First-principles data

Within HSE06@PBE, GeSiAs₂O (space group Cc) ((100)-plane biaxial strain: -3.6%, cell clamped out of plane) is found to have a computed E_g (direct) of 1.302 eV.